At the r2SCAN shifted to the HSE06 gap level, elpasolite F₆HoKRb₂ [Fm3̄m] shows a direct optical absorption onset E_onset at 10 μm⁻¹ of 9.32 eV, an absorption coefficient at 589 nm from direct transitions of 0.00 per μm and a theoretical maximum power conversion efficiency of a 0.5 μm thick solar cell from direct absorption of 0.0 %.